[r2SCAN+D4] AgCsI2 [P4/nmm]: ε(0) = 8.5
[r2SCAN] PbSrNa2Cl6 [R3], strained +3.38% in shear between [11-20] and [1-100]: ε(0) = 7.9
[r2SCAN] MoMgSrBaO6 [F-43m], at p = 20 GPa: ε(0) = 18.1
[N12] TiSiO4 [Cmmm] (remark: doubtful): ε(0) = 310.0 [measured: Ti0.5Si0.5O2 (alloy): static permittivity = 23 (sol-gel film calcined at 600 C, 0.5 kHz to 13 MHz, approximate)]
[r2SCAN+D3(BJ)] cubic CaGeO3 perovskite [Pm-3m]: ε(0) = 35.0 [measured: CaGeO3 (perovskite, Pnma): static permittivity = 25 (approximate, decompressed high-pressure phase, infrared reflectivity)]
[r2SCAN+D3(BJ)-ATM] AlLiSe2 [I-42d]: ε(0) = 6.8
[PBEsol] Mg2CdZnSe2S2 [Cm]: ε(0) = 8.5
[PBEsol] CdNa2Cl4 [Cmmm], same cell size and shape as Na2MgCl4: ε(0) = 5.5
[r2SCAN] Mg2Cd2S3Se [Pmm2]: ε(0) = 7.7
[PBEsol] InRb2SbTe4 [P2/m] (remark: doubtful): ε(0) = 27.4
[r2SCAN+D3(BJ)] K4H3F [I4/mmm], at 6 GPa: ε(0) = 4.9
[r2SCAN] RbAuSe2O8 [P-1]: ε(0) = 6.6
[PBEsol] Ga4ScN5 [I4/m]: ε(0) = 246.3
[r2SCAN] Li2ClBr [P-4m2]: ε(0) = 4.6
[r2SCAN] Ba2AlNbO6 [Fm-3m]: ε(0) = 27.9
[PBEsol] LuLaO3 [P-6m2]: ε(0) = 14.2 [measured: LuLaO3 (perovskite, Pnma): static permittivity = 22 (single crystal)]
[PBEsol] Al5P2As3 [I-4m2], (110) biaxial strain, ε∥ = +2%, ε⊥ = 0: ε(0) = 11.5
[r2SCAN] BaAuNaTe2 [P2/c]: ε(0) = 10.9
[r2SCAN] hexagonal delafossite CuScO2: ε(0) = 12.5
[r2SCAN+D3(BJ)-ATM] ilmenite-type NbLiO3 [R-3]: ε(0) = 20.8 [measured: NbLiO3 (R3c): static permittivity = 28 (single crystal, along polar axis)]
[PBEsol] Cd3Mg2SSe4 [Imm2] (remark: doubtful): ε(0) = 9.1
[r2SCAN] HgMgLi2F6 [R3], [0001] axis strained uniaxially by +2%: ε(0) = 8.9
[PBEsol] CdMgO2 [I-42d] (remark: doubtful): ε(0) = 8.3
[PBEsol] Pd2K4TeSe3 [Cm] (remark: doubtful): ε(0) = 11.3